Simulation summary

hybrid DFT (HSE06) run on O vacancy near the interface in HfO2/SiO2/Si(110), 2.9 Å into the amorphous HfO2 from interface 2, the first interface of SiO2 with HfO2, at a site bonded to 4 Hf (remark: one site in one model; this method missed its lab check) finished: isotropic HFCC (177Hf) of the atom with the largest spin population, charge state +1 = 119.7 MHz
r2SCAN-D4//ωB97X-D3(BJ) run on dipolar dissociation (DD) channel e⁻ + IrO2(OH)2 → O⁻ + [IrO(OH)2]⁺ + e⁻ (gas phase) (remark: not checked against measurements) finished: 0 K thermochemical threshold energy = 11.34 eV
r2SCAN+rVV10 run on pyrrole adsorbed on hydroxylated monoclinic ZrO2(-111), with 4.5 bridging OH per nm², coverage 0.75 per nm², intact finished: E_def(surface) = 0.12 eV, energy cost of distorting the adsorbate from its free geometry to its adsorbed geometry = 0.04 eV, adsorbate-surface interaction energy E_int at the adsorbed geometry = -1.16 eV, nonlocal dispersion component of E_ads = -0.36 eV
r2SCAN+rVV10 run on a shorted capacitor of tetragonal (P4mm) PbZr0.5Ti0.5O3 (001) between Al(001) electrodes, 17 cation planes thick, ending in (Zr,Ti)O2, ordered alloy, fcc Al strained to fit the film, abrupt single-domain model (remark: this method missed its lab check; carriers spilled into the film in r2SCAN+rVV10, so barriers and fields reflect a pinned band edge, not the interface; includes any change in the interface's bonding) finished: electron barrier change ΔΦ_n upon polarization switching (away from the electrode minus toward it) = -0.91 eV, n-type SBH difference between polarization states (away from minus toward the electrode, scaled to large film thickness) = -0.84 eV, λ_eff = -0.044 Å
HSE06 on r2SCAN+rVV10 geometries run on Zn+Si co-substituted rocksalt GaN (cation-site fractions: 25% Zn, 25% Si), stress-free, one quasi-random Ga24Zn12Si12N48 cell (remark: not checked against measurements) finished: E_VBM − E_VBM(wurtzite), aligned at the anions = -0.18 eV, E_CBM − E_CBM(wurtzite), aligned at the anions = -0.56 eV
hybrid DFT (HSE06) run on 2H-molybdenum(IV) telluride (No. 194), P-for-Mo substitution (remark: this method missed its lab check) finished: (+/0) donor level above the valence band = 0.17 eV, (+/0) donor level below the conduction band = 1.04 eV, (0/-) acceptor level above the valence band = 0.64 eV, (0/-) acceptor level below the conduction band = 0.57 eV
HSE06 ΔSCF on r2SCAN+rVV10 geometries run on α-cristobalite SiO2(101) surface with 4.9 single silanol groups per nm², N atom (in C6H19N3Sb; bonded to 2 C and Sb) of reacted Sb(NMe2)3 (turned into C6H19N3Sb (with H from the slab, on O)), coverage 0.61 per nm² (remark: not checked against measurements; other products may be lower; less sure, as electrons probably drifted into a level that the hole pulls down) finished: core-level N 1s binding-energy shift (relative to N bonded to 2 C and Sb in gaseous Sb(NMe2)3) = -0.06 eV
HSE06-D3//r2SCAN+rVV10 run on SF6 on amorphous InGaZnO4 with 6.9 OH/nm², coverage 0.86 per nm², intact (remark: not checked against measurements; one small patch, and a learned potential made the glass; the surface is metastable, as it has a lower form) finished: adsorption energy, defined as E(adsorbate/surface) − E(surface) − E(free adsorbate) = -0.35 eV
hybrid DFT (HSE06) run on alpha-aluminium trifluoride (No. 167), As interstitial (remark: this charge state isn't settled) finished: minimum As–F interatomic distance in charge state +3 = 1.98 Å, minimum As–F interatomic distance in charge state +2 = 2.07 Å, minimum As–F interatomic distance in charge state +1 = 2.11 Å, minimum As–F interatomic distance in charge state -1 = 1.88 Å
r2SCAN+rVV10 run on SO2 on amorphous HfO2 with 6.7 OH/nm², coverage 0.84 per nm², intact (remark: distant slab atoms move, so it may depend on the cell's size; one small patch, and a learned potential made the glass) finished: E_def(surface) = 1.65 eV, energy cost of distorting the adsorbate from its free geometry to its adsorbed geometry = 0.39 eV, adsorbate-surface interaction energy E_int at the adsorbed geometry = -3.23 eV, nonlocal dispersion component of E_ads = -0.29 eV, ΔZPVE upon adsorption = 0.08 eV, highest harmonic vibrational frequency of the adsorbate = 1150 cm-1
r2SCAN-D4//ωB97X-D3(BJ) run on reactant complex of the gas-phase reaction Hf(CH3O)3Cp + Si(OH)(CH3)(OSiH3)2 → Hf(OSi(CH3)(OSiH3)2)(CH3O)3 + CpH, singlet; second reactant: a molecular model of a silanol beside a methyl; surface modeled: a low-k organosilicate (remark: not checked against measurements) finished: enthalpy relative to the separated reactants at 298 K = -55.8 kJ/mol
ωB97M-V//ωB97X-D3(BJ) run on the gas-phase dissociation AuMe(CNMe) → Au(CNMe) + CH3, CNMe: methyl isocyanide (remark: not checked against measurements) finished: dissociation energy at 0 K = 3.48 eV
PBE0-D3(BJ)/SMD//B3LYP-D4 run on the aqueous cleavage of the B-O bond of BF2-OSi(OH)3 (a cluster model of borosilicate glass) by F⁻, 3 further explicit waters, etchant at 1 mol/L, associative path (remark: this method missed its lab check; a lower path may exist) finished: largest free energy barrier at 25 °C measured from the reactants or any preceding on- or off-pathway minimum = 137.5 kJ/mol, log10(k_Eyring/s⁻¹) per bond at 25 °C with 1 mol/L etchant = -11.3
HSE06 on r2SCAN geometries run on Ga2O3 (amorphous), O atom (bonded to 3 Ga; to 4 Ga without the defect; 3.07 Å from the defect) at interstitial H (charge +1; as a hydroxyl; nearest metals Ga at 2.2 Å, Ga at 2.3 Å, Ga at 2.6 Å, Ga at 2.9 Å and Ga at 2.9 Å) (remark: such values missed their lab check; a learned potential made the glass; includes a lasting rearrangement of the glass) finished: electric quadrupole coupling constant C_Q of the O-17 nucleus = 3.45 MHz
HISS run on interstitial oxygen in amorphous indium gallium zinc oxide (In:Ga:Zn = 1:3:6), at a site where it rests at charge 0 as a peroxide ion, with O bonded to Ga at 1.92 Å, Zn at 2.13 Å, Zn at 2.19 Å, and O bonded to Zn at 2.08 Å, Ga at 2.08 Å, Fermi level at the conduction band minimum, against ½O2 (remark: a learned potential made the glass; not checked against measurements, and a related check on crystals missed; a single hole may be bound too weakly; one site in one model; a lower form of another sort isn't counted) finished: E_form, charge state -1 = -0.18 eV
r2SCAN with HSE06 band edges run on rhombohedral BaTiO3 (R3m), F on O's site (remark: such peaks were too low in GaN; this method missed its lab check on levels) finished: peak emission energy E_em for hole capture at charge 0 (if radiative) = 2.88 eV
r2SCAN+rVV10 run on bare Ru(0001), band of the symmetric C-H stretch of CH2 bonded to C and S (one mode per cell) at the reacting site after the step EtSH → SEt* + H* (EtSH dissociates at a bond to H), 1.0 nm² cell (remark: not checked against measurements; the product may have lower forms) finished: IR intensity per cell from the dynamic dipole normal to the surface = 0.6 km/mol
HSE06 (partly with r2SCAN force constants) + T-matrix and Boltzmann transport run on zinc-blende BP (F-43m), S on P's site, charge +1, no free-carrier scattering, 1e20 defects/cm³ (remark: the same calculation in r2SCAN missed its lab check on dopants that give free carriers) finished: κ_ph at T = 200 K = 968 W m-1 K-1, κ_ph at T = 400 K = 343 W m-1 K-1, κ_ph at T = 600 K = 207 W m-1 K-1
r2SCAN-D4//ωB97X-D3(BJ) run on the gas-phase dissociation GeHMeCl → GeHMe + Cl (remark: not checked against measurements) finished: dissociation energy at 0 K = 3.33 eV
PBEsol on r2SCAN geometries run on tetragonal Mo2N (dimolybdenum nitride) (No. 141), Al-for-N substitution (remark: not checked against measurements; the host's order may not be its lowest; the perfect host can distort, which makes this less sure) finished: solution energy of Al relative to bulk Al and N2 = 5.95 eV
r2SCAN+rVV10 on rescaled rev-vdW-DF2 geometries run on Sb in place of one Ir atom in the top plane of the Ir(111) surface, Sb relaxes off the site (remark: the same calculation in rev-vdW-DF2 missed its lab check on pure metals) finished: E_subst for Sb replacing Ir, with μ(Sb) = E(SbH3, gas) − (3/2)E(H2, gas) and μ(Ir) = E(solid Ir) per atom = -2.56 eV, E_segr from a like site at 4.4 Å depth to this site (negative if exothermic) = -2.40 eV
DFT (r2SCAN) run on amorphous In-Ga-Zn oxide (In:Ga:Zn = 3:2:1), O atom (of a hydroxyl; neighbours Ga at 2.15 Å (which has 6 O), In at 2.26 Å (5 O), In at 2.40 Å (5 O); H at 0.998 Å; 1.0 Å from the defect) at interstitial H (charge -1; as a hydroxyl; nearest metals Ga at 2.4 Å, Zn at 2.6 Å, In at 2.7 Å, Ga at 2.8 Å and In at 2.9 Å) (remark: such values missed their lab check; a learned potential made the glass; it may ionize in a larger cell; metals trap two of the electrons, and in HSE06 such forms are almost never as stable as charge +1) finished: electric quadrupole coupling constant C_Q of the O-17 nucleus = -4.43 MHz, quadrupole asymmetry parameter η = 0.65
r2SCAN+rVV10//rev-vdW-DF2 run on CH3C adsorbed on Pt(111) (remark: the same calculation in rev-vdW-DF2 missed its lab check) finished: formation energy ΔE_f with respect to gaseous CH4 and H2 = 0.79 eV
PBEsol ΔSCF on r2SCAN+rVV10 geometries run on bare (110) face of RuAl, C atom (in C4H4S; bonded to H and C, and to Al and 2 Ru of the surface) of reacted thiophene (rearranged), coverage 1.00 per nm² (remark: its lab check passed, but had no case like this; other products may be lower) finished: C 1s binding energy (referenced to the Fermi level, calibrated to one measured line) = 283.85 eV
PBE0-D3(BJ) on r2SCAN+rVV10 geometries run on hydrogenated amorphous SiC with 42 atomic percent hydrogen (simulated as Si40C44H60), reaction Si-CH3 + NH3 → Si-NH2 + CH4 of one molecule with one Si-CH3 bond, at one 1.85 Å bond picked for a low transition state, with the attacked Si bonded to 4 C, and the leaving C to 3 H and 1 Si at angles of 105°, 111° and 116° to the bond (remark: not checked against measurements; the glass is a bond-switching model) finished: energy of the unreacted molecule adjacent to the bond vs. the isolated molecule and guest-free glass = -0.23 eV
RPBE-D3//r2SCAN+rVV10 run on OH adsorbed on bare GaAs(110), coverage 0.74 per nm², intact (remark: the same calculation in r2SCAN+rVV10 missed its lab check) finished: adsorption energy, defined as E(adsorbate/surface) − E(surface) − E(free adsorbate) = -2.46 eV
rev-vdW-DF2 run on CHCHO on W(110) finished: net adsorbate charge (Bader partitioning of the electron density) = -1.51 e, ΔΦ_ads at an area of 1.14 nm² per adsorbate = -0.29 eV, highest harmonic wavenumber of the adsorbate = 3012 cm-1
DFT (r2SCAN) run on cubic Si (elemental silicon) (No. 227), decohesion at a (111) layer of carbon atoms substituting for silicon, 1.95 C per nm² or 1 per 4 primitive cells of the plane, neutral cell, cut between atomic planes 2.36 Å apart (remark: on a k-mesh that may miss the band edges) finished: theoretical band-gap energy at an unrelaxed cleavage opening of 2.2 Å = 0.20 eV
r2SCAN+rVV10 on r2SCAN geometries run on additional Mo atom in organosilicate glass (SiCOH) containing one CH3 group for every three Si, charge +1, Fermi level at mid-gap, mean over cells' lowest sites (remark: not checked against measurements; the glass is a bond-switching model) finished: insertion energy relative to bulk Mo = 4.43 eV, dissolution energy with respect to a free Mo atom = -1.55 eV
hybrid DFT (HSE06) run on interstitial C near the interface of SiO2 with the ±c faces of 4H-SiC, 0.5 Å into the 4H-SiC from interface 1, the Si face, (0001), of 4H-SiC against SiO2, bonded to 2 C + 1 Si at charge +2, bonded to 1 C + 3 Si at charge -2 (remark: one site in one model; this method missed its lab check) finished: effective correlation energy U_eff at charge state +1 = 0.50 eV
DFT (r2SCAN) run on amorphous In-Ga-Zn oxide (In:Ga:Zn = 2:1:1), O atom (bonded to 2 In and 2 Zn; 3.20 Å from the defect) at an O vacancy holding one H (charge +1; as H on metal; the missing O was bonded to 2 In and 2 Zn; nearest metals Zn at 2.0 Å, In at 2.2 Å, In at 2.2 Å, Zn at 2.5 Å and Zn at 3.5 Å) (remark: such values missed their lab check; a learned potential made the glass) finished: electric quadrupole coupling constant C_Q of the O-17 nucleus = -3.97 MHz, quadrupole asymmetry parameter η = 0.34
harmonic transition-state theory on rev-vdW-DF2 run on SiH2OC(CH3)(CHC(CH3)(O))* → acac* + SiH2* on Mo(111), acac: acetylacetonate (remark: this method missed its lab check on barriers; the barrier may be too low, as DFT didn't follow the whole path) finished: log10 of the forward rate constant in s⁻¹ at 200 °C = 8.3, log10 of the forward rate constant in s⁻¹ at 300 °C = 9.2, log10 of the forward rate constant in s⁻¹ at 400 °C = 9.7, log10 of the reverse rate constant in s⁻¹ at 300 °C, per site at unit coverages = 4.5